Q: What does PBE+D3(BJ) give for W2NbS6 (Cm) (remark: doubtful)?
A: The N(E) within ~0.4 eV of EF is 0.311 states/eV per atom.

Q: What does GGA-PBEsol give for a neutral vacancy on the Mo sublattice (site 1 of 2) in Mo2W3N5 (Cm) (cell size N_atoms = 30)?
A: The N(E) within ~0.4 eV of EF is 0.440 states/eV per atom.

Task: estimate the GGA-PBEsol result for S substituting for P in Ga2NP (P3m1) (under -4.5% of biaxial strain in the (0001) plane, 25% S).
Answer: N(E) within ~0.4 eV of EF 0.145 states/eV per atom

Q: What does r2SCAN meta-GGA give for a 2D slab of Sn2HfTe6?
A: The N(E) within ~0.4 eV of EF is 0.311 states/eV per atom.

Q: What does revPBE give for Re substituting for Mo in Mo2Hf (Fd-3m) (site fraction 1/16)?
A: The N(E) within ~0.4 eV of EF is 0.557 states/eV per atom.

Task: estimate the GGA-PBE result for Cu substituting for Co in NiPtCoFe (Pmmm) (25% Cu-doped).
Answer: N(E) within ~0.4 eV of EF 0.738 states/eV per atom, spin polarization around the Fermi energy -45.35 %, net μ_spin per cell 21.01 μB and highest spin magnetic moment among all atomic sites 2.977 μB

Task: estimate the GGA-PBE result for ReMoS2Te2 (Imm2).
Answer: N(E) within ~0.4 eV of EF 0.412 states/eV per atom

Q: What does r2SCAN meta-GGA give for vanadium substituting for Ti (site 2 of 2) in Ti3NbO8 (Cmmm) (site fraction 1/6)?
A: The N(E) within ~0.4 eV of EF is 0.326 states/eV per atom, the spin polarization around the Fermi energy is 36.09 %, the net μ_spin per cell is 2.984 μB and the highest spin magnetic moment among all atomic sites is 2.077 μB.

Q: What does GGA-PBE give for NiTiSi4 (R-3m)?
A: The N(E) within ~0.4 eV of EF is 0.344 states/eV per atom.

Q: What does GGA-PBEsol give for Hf substituting for Ti (10-fold site) in TiZrGe2Si2 (P2) (25% Hf-doped)?
A: The N(E) within ~0.4 eV of EF is 0.353 states/eV per atom.

Task: estimate the PBE+D3(BJ) result for a neutral vacancy on the In sublattice (4-fold site) in GaIn2S4 (P3m1) (cell size N_atoms = 28) (remark: doubtful).
Answer: N(E) within ~0.4 eV of EF 0.119 states/eV per atom

Q: What does r2SCAN meta-GGA give for Cr2AlB2 (Cmmm) (under +1% of biaxial strain in the (100) plane (on the ordered crystal's own axes))?
A: The N(E) within ~0.4 eV of EF is 0.515 states/eV per atom.

Q: What does PBE+D3(BJ) give for InGaAl6 (Immm)?
A: The N(E) within ~0.4 eV of EF is 0.400 states/eV per atom.

Task: estimate the optB88-vdW result for Ti2CN (P4/mmm).
Answer: N(E) within ~0.4 eV of EF 0.309 states/eV per atom

Task: estimate the rSCAN result for a neutral Al-on-Nb antisite in NbCo2Al (P4/mmm) (32-atom cell).
Answer: N(E) within ~0.4 eV of EF 0.701 states/eV per atom

Q: What does GGA-PBE give for Ru substituting for Nb in NbVS4 (P-6m2) (site fraction 1/4)?
A: The N(E) within ~0.4 eV of EF is 0.330 states/eV per atom, the spin polarization around the Fermi energy is -22.60 %, the net μ_spin per cell is 3.716 μB and the highest spin magnetic moment among all atomic sites is 1.153 μB.